First-principles data

r²SCAN+rVV10 run on Br adsorbed on clean Au(100), coverage 0.7 nm⁻², surface unit cell of 1.34 nm² (remark: from a provisional projection) finished: ICOHP_avg,before of retained Au–Au back bonds for surface Au that ends up bonded to 1 added Br = -0.71 eV, back-bond strength as mean ICOHP after modification, intact Au–Au bonds of surface Au bonded to 1 added Br = -0.64 eV